First-principles data

CaCd2P2 (P-3m1, no. 164) was studied in r²SCAN, where its density ρ equals 4.84 g/cm3, its decomposition energy (negative if stable) equals -102 meV atom⁻¹ and its crystal binding energy relative to isolated atoms equals 2.92 eV atom⁻¹. As measured, it has a density of 4.87 g/cm³ (CaAl2Si2 type, X-ray density, X-ray diffraction). Within r2SCAN+D4, SiHIF2 (P-1) is found to have a density ρ of 3.03 g/cm3 and a decomposition energy (negative if stable) of 33 meV atom⁻¹. Within GGA-PBEsol, Pa3RuPt2P3 (P-6m2, no. 187) is found to have a density ρ of 13.01 g/cm3 and an electronic density of states at the Fermi level N(EF) of 0.62 per eV per atom. RbMnCrF6 (F-43m, no. 216) was studied in GGA-PBE, where its density ρ equals 3.73 g/cm3, its decomposition energy (negative if stable) equals 9 meV atom⁻¹ and its crystal binding energy relative to isolated atoms equals 4.36 eV atom⁻¹. Experiment gives RbMnCrF6 (cubic, Fd-3m) a density of 3.76 g/cm³ (pycnometry). Within r²SCAN, MgMnNi4 (F-43m, no. 216) is found to have a density ρ of 7.01 g/cm3, a crystal binding energy relative to isolated atoms of 4.09 eV atom⁻¹ and an electronic density of states at the Fermi level N(EF) of 0.737 per eV per atom. Within r2SCAN+rVV10, Rb2ThI6 (Fm-3m, no. 225) is found to have a density ρ of 4.63 g/cm3 and a crystal binding energy relative to isolated atoms of 3.41 eV atom⁻¹. Within r2SCAN+rVV10, RbGa4As2 (Cmce, no. 64) is found to have a density ρ of 4.87 g/cm3, a decomposition energy (negative if stable) of 67 meV atom⁻¹, a crystal binding energy relative to isolated atoms of 3.04 eV atom⁻¹ and an electronic density of states at the Fermi level N(EF) of 0.20 per eV per atom. Li2AgF5 (C2/c, no. 15) was studied in r2SCAN+rVV10, where its density ρ equals 3.95 g/cm3, its decomposition energy (negative if stable) equals 57 meV atom⁻¹ and its crystal binding energy relative to isolated atoms equals 3.53 eV atom⁻¹. Within r2SCAN+rVV10, Cs2Pb3S4 (Ibam, no. 72) is found to have a density ρ of 5.34 g/cm3 and a crystal binding energy relative to isolated atoms of 3.41 eV atom⁻¹. BeThN (Cmcm) was studied in r²SCAN, where its density ρ equals 9.33 g/cm3, its decomposition energy (negative if stable) equals 22 meV atom⁻¹ and its electronic density of states at the Fermi level N(EF) equals 0.336 per eV per atom. Within r²SCAN, Li2HfV2O5 (C2/c, no. 15) is found to have a density ρ of 6.49 g/cm3, a decomposition energy (negative if stable) of 39 meV atom⁻¹ and a crystal binding energy relative to isolated atoms of 6.01 eV atom⁻¹. HfIrAl (P-62m) was studied in r²SCAN, where its density ρ equals 12.93 g/cm3, its decomposition energy (negative if stable) equals 20 meV atom⁻¹, its crystal binding energy relative to isolated atoms equals 6.69 eV atom⁻¹ and its electronic density of states at the Fermi level N(EF) equals 0.46 per eV per atom. Within r2SCAN+rVV10, caesium chromium triiodide (Pbcn, no. 60) is found to have a density ρ of 4.85 g/cm3, a decomposition energy (negative if stable) of -6 meV atom⁻¹ and a crystal binding energy relative to isolated atoms of 2.87 eV atom⁻¹. Within r²SCAN, NiFeF6 (P2_1/c, no. 14) is found to have a density ρ of 4.12 g/cm3, a decomposition energy (negative if stable) of 26 meV atom⁻¹ and a crystal binding energy relative to isolated atoms of 4.08 eV atom⁻¹. Within r2SCAN+rVV10, CsTl4I5 (I4/m, no. 87) is found to have a density ρ of 5.88 g/cm3, a decomposition energy (negative if stable) of 39 meV atom⁻¹ and a crystal binding energy relative to isolated atoms of 2.65 eV atom⁻¹. Within r2SCAN+rVV10, caesium tetraiodomercurate (Fd-3m, no. 227) is found to have a density ρ of 4.31 g/cm3, a decomposition energy (negative if stable) of 114 meV atom⁻¹ and a crystal binding energy relative to isolated atoms of 2.24 eV atom⁻¹.